We ran r2SCAN on Sc2BiO in P4/nmm and found that its mean Bader basin volume (Sc) is 11.3 Å³, its mean Bader basin volume (Bi) is 39.9 Å³ and its mean Bader basin volume (O) is 12.4 Å³.
We ran r²SCAN shifted to the HSE06 gap + SOC on U3CaTl4O12 in Im-3m and found that its onset of direct absorption at 10 per μm is 3.73 eV, its direct absorption at 589 nm is 0.00 per μm and its efficiency of an ideal solar cell 0.5 μm thick by direct absorption is 2.7 %.
We ran r2SCAN on InHf4C3 in P63/mmc and found that its plasma frequency is 3.30 eV, its rms Fermi velocity is 5.92 ×10⁵ m/s, its resistivity times mean free path is 27.3 ×10⁻¹⁶ Ω m², its lowest plasma frequency is 1.72 eV, its highest plasma frequency is 3.85 eV and its resistivity times mean free path along best axis is 20.4 ×10⁻¹⁶ Ω m².
When InTlF2 in P4mm is calculated with r²SCAN + SOC, the valence spin splitting is 0.00 meV, the valence spin splitting coefficient α is 0.05 eV Å and the conduction spin splitting is 0.00 meV.